HF-induced splitting of In(OH)2(H2O)-NHIn(OH)2(H2O) (InN model cluster) at its In–N bond under aqueous conditions (3 added explicit waters, c(etchant) = 1 mol/L, via initial addition of the new group to the metal) was studied in ωB97M-V/C-PCM//B3LYP-D4 (remark: this method missed its lab check; the change with temperature is unreliable; the metal has fewer neighbors than in many solids, so may react far more easily than its film; the metal may hold too few waters; ωB97M-V's barriers on metals are below measured ones; forms with a further bridge, which can be much lower, were left out), where its common logarithm of the transition-state theory (TST) rate per bond per second in 1 molar etchant at 80 °C equals 0.4.

An In atom (bonded to 5 O; to 6 O without the defect; 2.55 Å from the defect) at interstitial H (charge -1; as a hydroxyl; nearest metals In at 2.6 Å, In at 2.6 Å, Ga at 2.6 Å, In at 3.0 Å and In at 3.1 Å) in amorphous phase of In-Ga-Zn-O with 2:1:1 cation stoichiometry was studied in HSE06 on r2SCAN geometries (remark: such values missed their lab check, which had only other elements; a learned potential made the glass; it may ionize in a larger cell; metals trap two of the electrons, and in HSE06 such forms are almost never as stable as charge +1; includes a lasting rearrangement of the glass), where its ¹¹⁵In nuclear quadrupole coupling constant (C_Q) equals -208 MHz.

Within LAK on r2SCAN geometries, an O atom (bonded to 1 In and 2 Ga; 3.53 Å from the defect) at interstitial H (charge +1; as a hydroxyl; nearest metals Ga at 2.4 Å, Zn at 2.7 Å, In at 2.7 Å, Ga at 2.8 Å and In at 3.0 Å) in amorphous In-Ga-Zn oxide (In:Ga:Zn = 1:2:1) (remark: such values missed their lab check; a learned potential made the glass) is found to have a C_Q(¹⁷O) of 5.39 MHz.

An O atom (bonded to 2 In and 1 Ga; 3.91 Å from the defect) at interstitial H (charge -1; as a hydroxyl; nearest metals In at 2.4 Å, In at 2.5 Å, In at 2.6 Å, Ga at 2.8 Å and In at 3.1 Å) in a-In-Ga-O (cation ratio In:Ga = 2:1) was studied in r2SCAN (remark: such values missed their lab check; a learned potential made the glass; the structure isn't a minimum in HSE06; it may ionize in a larger cell; metals trap two of the electrons, and in HSE06 such forms are almost never as stable as charge +1), where its C_Q(¹⁷O) equals 4.87 MHz and its asymmetry parameter of the nuclear quadrupole interaction equals 0.28.

Within r2SCAN, an O atom (bonded to 2 Ga and 1 Zn; 2.50 Å from the defect) at interstitial H (charge +1; as a hydroxyl; nearest metals In at 2.5 Å, Zn at 2.6 Å, Zn at 2.8 Å, Ga at 2.9 Å and Zn at 3.2 Å) in amorphous InGaZnO4 with a low mass density of 5.53 g cm⁻³ (remark: such values missed their lab check; a learned potential made the glass) is found to have a C_Q(¹⁷O) of 4.75 MHz and an asymmetry parameter of the nuclear quadrupole interaction of 0.29.

the gas-phase dissociative electron attachment e⁻ + W(C6H6)(CO)3 → W(C6H6)(CO)2⁻ + CO was studied in ωB97M-V//ωB97X-D3(BJ) (remark: not checked against measurements), where its minimum energy thermochemically required for the reaction at 0 K equals 1.12 eV.

The reaction [C4H4N]* + MoO2Cl2 → Cl* + [C4H4N]MoO2Cl at a full inhibitor layer of pyrrole (bound by pyrrole + OH* → C4H4N* + H2O; 2.7 per nm²), less one molecule per cell, on non-crystalline Al2O3 with 7.2 surface OH groups per square nanometer (surface cell area 1.11 nm²) was studied in rev-vdW-DF2//r2SCAN+rVV10 (remark: not checked against measurements; from a constrained structure, not a true saddle; one patch of a glass that a learned potential made; the slab has a lower form), where its ΔE‡ relative to the separated reactants equals 0.11 eV and its energy barrier with respect to the adsorbed state equals 1.20 eV.

Within LAK on r2SCAN geometries, a Ga atom (bonded to 5 O; 3.58 Å from the defect) at interstitial H (charge -1; as H on metal; nearest metals Ga at 1.6 Å, Ga at 2.2 Å, Ga at 3.2 Å, Ga at 3.3 Å and In at 3.4 Å) in amorphous In-Ga-Zn oxide (In:Ga:Zn = 1:4:1) (remark: such values missed their lab check; a learned potential made the glass; usually not the lowest form at this charge; includes a lasting rearrangement of the glass) is found to have a ⁷¹Ga C_Q of -22.0 MHz.